Within MVS, Y2TaNbSn2 (P-4m2, #115) (+4.5% shear strain between [110] and [001]) is found to have an average DOS within approximately ±0.2 eV of the Fermi level of 0.926 states/eV per atom.
Au7Pt (I4/mmm, #139) was studied in DFT (PBEsol), where its average DOS within approximately ±0.2 eV of the Fermi level equals 0.316 states/eV per atom, its G_VRH equals 30.55 GPa, its Young's modulus E in the Hill approximation equals 86.94 GPa, its C11 equals 212.8 GPa, its C12 equals 168.3 GPa and its C13 equals 178.8 GPa.
Within DFT (PBEsol), TiPt2Al (P4/mmm, #123) (-1% biaxial strain in the (001) plane) is found to have an average DOS within approximately ±0.2 eV of the Fermi level of 0.607 states/eV per atom, an average Fermi velocity of 3.951 10⁵ m/s, an elastic strain energy of 1.713 meV atom⁻¹ and an average in-plane stress (σ_xx + σ_yy)/2 (tensile > 0) of -2.013 GPa.
Within HSE06 hybrid DFT, BaAuSn3 (I4mm, #107) (-3% biaxial strain in the (001) plane) is found to have an average DOS within approximately ±0.2 eV of the Fermi level of 0.208 states/eV per atom.
Within r2SCAN meta-GGA, Zr5Al2Ge3 (R-3m, #166) is found to have an average DOS within approximately ±0.2 eV of the Fermi level of 0.452 states/eV per atom.
germanium carbide (GeC) (P-4m2, #115) was studied in SCAN+rVV10, where its average DOS within approximately ±0.2 eV of the Fermi level equals 0.227 states/eV per atom.
Ca2Au4GaGe3 (P-4m2) (at 8 GPa) was studied in WC (remark: doubtful: the average over energy may be far from the value at the Fermi level itself, and can even change the other way), where its average DOS within approximately ±0.2 eV of the Fermi level equals 0.376 states/eV per atom.
Within r2SCAN meta-GGA, TiOsFeAl (F-43m, #216) (+2.4% biaxial strain in the (001) plane) is found to have an average DOS within approximately ±0.2 eV of the Fermi level of 0.729 states/eV per atom, an average Fermi velocity of 2.365 10⁵ m/s, a spin polarisation of the electronic states near the Fermi level of -78.97 %, a maximum site-projected spin moment of 1.601 Bohr magnetons, a local orbital moment on the most magnetic species of 0.089 Bohr magnetons and an elastic strain energy of 14.30 meV atom⁻¹.
Within v2-sregTM, Sr4Ag3Ga (Pmm2) is found to have an average DOS within approximately ±0.2 eV of the Fermi level of 0.676 states/eV per atom.
Within DFT (PBEsol), TaNi3 (Pmmn, #59) (-2% uniaxial strain along [100]) is found to have an average DOS within approximately ±0.2 eV of the Fermi level of 0.613 states/eV per atom, an elastic strain energy of 4.923 meV atom⁻¹ and an applied uniaxial stress (σ > 0 for tension) of -6.551 GPa.
Within rev-vdW-DF2, Pt2NbGe2 (I4/mmm, #139) is found to have an average DOS within approximately ±0.2 eV of the Fermi level of 0.971 states/eV per atom.
Ca2Ni6SnC (R-3m, #166) (+2.4% biaxial strain in the (0001) plane) was studied in DFT (PBEsol) (remark: doubtful: the average over energy may be far from the value at the Fermi level itself, and can even change the other way), where its average DOS within approximately ±0.2 eV of the Fermi level equals 0.557 states/eV per atom.
CSn4 (I41/amd) was studied in HSE06 hybrid DFT (remark: doubtful), where its average DOS within approximately ±0.2 eV of the Fermi level equals 0.158 states/eV per atom.
VNb3C2N2 (P3m1, #156) was studied in r²SCAN+rVV10, where its average DOS within approximately ±0.2 eV of the Fermi level equals 0.589 states/eV per atom.
Within MS0, Hf2TaSe4Te2 (C2/m, #12) (+2.25% shear strain between [010] and [001]) is found to have an average DOS within approximately ±0.2 eV of the Fermi level of 0.362 states/eV per atom.
Pt5Li4 (I4/mmm) was studied in DFT-LDA, where its average DOS within approximately ±0.2 eV of the Fermi level equals 0.591 states/eV per atom.
Within r2SCAN meta-GGA, TiSnS2Se2 (C2/m, #12) (+1.6% biaxial strain in the (100) plane, other dimensions held) is found to have an average DOS within approximately ±0.2 eV of the Fermi level of 0.202 states/eV per atom.
Within LDA (VWN), NbPd5Si (P4/mmm, #123) is found to have an average DOS within approximately ±0.2 eV of the Fermi level of 0.849 states/eV per atom.
Ag2AuSn (P4/mmm, #123) (on the lattice of Cu2AuSn) was studied in DFT (PBEsol), where its average DOS within approximately ±0.2 eV of the Fermi level equals 0.267 states/eV per atom and its average Fermi velocity equals 11.58 10⁵ m/s.
Within PBEsol+SOC, VCd3 (Pm-3m, #221) (-1.5% uniaxial strain along [110]) (remark: not the ground state) is found to have an average DOS within approximately ±0.2 eV of the Fermi level of 0.879 states/eV per atom, a maximum site-projected spin moment of 2.390 Bohr magnetons and a max. abs. orbital moment on a single atom of 0.084 Bohr magnetons.
BaIr2Ga5 (Immm) (+4.5% shear strain between [001] and [100]) was studied in vdW-DF-C09, where its average DOS within approximately ±0.2 eV of the Fermi level equals 0.420 states/eV per atom.
dimanganese phosphide (Mn2P) (P6_3/mmc, #194) was studied in r2SCAN meta-GGA, where its average DOS within approximately ±0.2 eV of the Fermi level equals 0.638 states/eV per atom, its G_VRH equals 107.5 GPa, its Young's modulus E in the Hill approximation equals 278.3 GPa, its C11 equals 321.0 GPa, its C12 equals 121.1 GPa and its C13 equals 187.9 GPa.
Within MS1, dicalcium cuprate (Ca2CuO3) (Immm, #71) (at 20 GPa) is found to have an average DOS within approximately ±0.2 eV of the Fermi level of 0.106 states/eV per atom.
Within DFT (PBEsol), Zr2Sc4FeAs2 (Amm2, #38) is found to have an average DOS within approximately ±0.2 eV of the Fermi level of 1.273 states/eV per atom.